| Formula | Space group | Case | Theory | Energy relative to the unstrained cell [meV/atom] | Mean in-plane stress, positive in tension [GPa] |
|---|---|---|---|---|---|
| W4S3Se5 | Pm | -1.6% biaxial strain in the (001) plane | PET-MAD-S 1.6+D3(BJ) (machine-learned potential) | 8.343 | -4.291 |